DFT results

LiAgTaNbO6 in R3, #146 | r²SCAN | energy of formation: -2.49 eV per atom